PBEsol run on V-Ni-Cu compound V2NiCu (P4/mmm), (110) slab, 8.8 Å thin film finished: DOS within ~0.2 eV of EF = 1.106 states/eV per atom
r2SCAN run on CuHg2AlSe4 (I-4), Pb substituting for Al, 1 in 4 finished: a-axis lattice constant = 5.957 angstrom, c lattice constant = 11.73 angstrom, mean dopant–neighbour distance over the 4 closest atoms = 2.786 angstrom, volume change per atom = 3.154 %
r2SCAN+SOC run on BaPd4SnP2 (P4/mmm), neutral P vacancy, 32-atom cell finished: DOS within ~0.4 eV of EF = 0.523 states/eV per atom
r2SCAN run on ruthenium cobalt lead oxide RuCoPbO6 (P312), (11-20) slab, 7.6 Å thin film (remark: doubtful) finished: DOS within ~0.2 eV of EF = 0.252 states/eV per atom, spin polarization around the Fermi energy = -65.78 %, maximum atom-resolved spin moment = 1.902 Bohr magnetons
HLE17 run on In2Sb4Te9 (Cm) finished: electron effective mass m* = 0.25 m₀
r2SCAN+SOC run on BaPdZn2 (R3m), (11-20) surface, 6.6 Å film (remark: doubtful: it includes the strain energy of another functional's geometry) finished: γ_surf = 0.75 J m-2
HSE06 run on Sc-Zr-Ga compound ScZrGa4 (Imm2) (remark: doubtful: it includes the strain energy of another functional's geometry) finished: ΔEf = -0.64 eV per atom
r2SCAN+rVV10 run on Y-Ir-Ag compound Y4IrAg3 (P4/mmm) finished: ΔEf = -0.47 eV per atom
r2SCAN run on PtNiF2 (R-3m), (11-20) surface, 7.0 Å film finished: average nearest-neighbor distance ⟨dNN⟩ = 2.062 angstrom, film thickness t from the outermost nuclear positions = 6.229 angstrom, min. internuclear distance = 1.849 angstrom
r2SCAN+D3(BJ)-ATM run on tetragonal potassium metaniobate, Se-on-O substitution (Se_O) (next to 2 Nb), substitution level 1/24 finished: computed maximum gap around the Fermi energy = 1.041 eV, computed E_gap (HOMO-LUMO) = 1.041 eV
LDA run on gold antimonide AuSb (Fm-3m), (110) slab, 6.0 Å thin film finished: DOS within ~0.2 eV of EF = 0.542 states/eV per atom
HSEsol run on TaSiC2 (010) surface (Cm), 4.9 Å thin film (remark: doubtful: it includes the strain energy of another functional's geometry) finished: γ_surf = 2.15 J m-2